| crystal | space group | functional | Sr RMS displacement per axis at 0 K [Å] | Sc RMS displacement per axis at 0 K [Å] | Si RMS displacement per axis at 0 K [Å] | O RMS displacement per axis at 0 K [Å] |
|---|---|---|---|---|---|---|
| O10Sc2Si3Sr | P21/m | DFT-r2SCAN | 0.041 | 0.041 | 0.040 | 0.056 |